Calculations on La1 Mg2 Sn2 [No. 123] with DFT-r2SCAN yield a calculated energy gap including spin-orbit interaction of 0.00 eV. Calculations on Ca1 Cr2 La2 O12 Ti2 [No. 5] with r2SCAN+U yield a B/G ratio of 1.93, a longitudinal elastic wave velocity (v_l) of 7.77 km s⁻¹, a shear wave velocity of 4.30 km s⁻¹, a Debye sound velocity v_D of 4.79 km s⁻¹, a θ_D of 629 K and an amorphous limit of the lattice thermal conductivity of 1.8 W/(m·K).